{"compound": "BaSrAuGeSi2", "space_group": "#69", "method": "r2SCAN", "Vzz at the Au nucleus [×10²¹ V/m²]": 35.7, "electric field gradient asymmetry η at the gold nucleus": 0.65, "Au quadrupolar coupling magnitude [MHz]": 472, "highest NQR transition frequency for Au [MHz]": 252}
{"compound": "film of tetragonal Si3Ge(112) [diamond structure (110)] on cubic Bi2Sn2O7(110)", "method": "r2SCAN+rVV10", "interface dipole barrier [eV]": 0.19}
{"compound": "huntite-type HoAl3(BO3)4", "system": "Si dopant on an Al site, defect formation energy minimized over growth conditions", "method": "r2SCAN with HSE06 band edges", "formation energy for EF in the middle of the band gap [eV]": 0.70}
{"compound": "Y8IrGa2", "space_group": "#12", "system": "Mössbauer signal from 193Ir nuclei", "method": "r2SCAN", "quadrupole splitting ΔEQ of Ir [mm/s]": -0.58, "Vzz at the Ir nucleus [×10²¹ V/m²]": -3.72, "electric field gradient asymmetry η at the iridium nucleus": 0.20}
{"compound": "monolayer PbI2 stacked on monolayer BiTeCl", "method": "HSE06 with a spin-orbit shift", "computed bandgap of BiTeCl [eV]": 1.337, "computed bandgap of PbI2 [eV]": 2.450}
{"compound": "WMo3Se4S4", "space_group": "P3m1", "method": "HSE06 + SOC", "σcc/τ at zero doping and T = 600 K [×10¹⁸ per Ω m s]": 4.7e-05, "σcc/τ at zero doping and T = 900 K [×10¹⁸ per Ω m s]": 0.0015}
{"compound": "Be2(BO3)F", "space_group": "#167", "method": "r2SCAN", "h⁺ polaron eff. mass [m0]": 6.5}
{"compound": "VFeRuSi", "space_group": "#216", "method": "r2SCAN + SOC", "m_orb(Fe) for M ∥ c [Bohr magnetons]": 0.028, "local orbital moment on Fe for spin quantisation along the a axis [Bohr magnetons]": 0.028}
{"compound": "Fd-3m Bi2Sn2O7(110) on Fd-3m Gd2Ti2O7(110)", "method": "r2SCAN+rVV10 with HSE06 band edges", "remark": "4f levels left out", "VBM of Bi2Sn2O7 relative to Gd2Ti2O7 [eV]": 0.36, "CBM of Bi2Sn2O7 relative to Gd2Ti2O7 [eV]": -0.76}
{"compound": "HfV2F8", "space_group": "C2/m", "method": "r2SCAN + SOC", "V orbital moment for magnetization along [0.26 0 1] [Bohr magnetons]": -0.030}
{"compound": "La2CuAlS5", "space_group": "#36", "method": "r2SCAN + SOC", "Seebeck coefficient S of the undoped material at 600 K [μV/K]": -313}
{"compound": "BaIr4Ge6", "space_group": "#121", "system": "Mössbauer signal from 193Ir nuclei", "method": "r2SCAN", "quadrupole splitting ΔEQ of Ir [mm/s]": 2.02, "Vzz at the Ir nucleus [×10²¹ V/m²]": 12.9, "electric field gradient asymmetry η at the iridium nucleus": 0.29}